[WC] Ag2S3 [Fdd2, orthorhombic], (100) facet, 6.0 Å thick film: E_vac − E_CBM = 4.69 eV
[PBEsol] GaAl2N2P [P3m1, trigonal], (11-20) facet, 6.7 Å thick film: E_vac − E_CBM = 4.10 eV